DFT results

Mg3HgO4 in P3m1 by r²SCAN (remark: without LO-TO splitting) -> top zone-centre optical mode 666 1/cm
CsInS2 in R-3m by DFT-LDA (remark: without LO-TO splitting) -> top zone-centre optical mode 287 1/cm
TaW2Nb in F-43m by DFT-LDA (remark: without LO-TO splitting) -> top zone-centre optical mode 239 1/cm
BiCa$_{4}$ISe$_{2}$ in I4/mmm, #139, on the lattice of Ca4BiTe2I by GGA-PBEsol (remark: without LO-TO splitting) -> top zone-centre optical mode 184 1/cm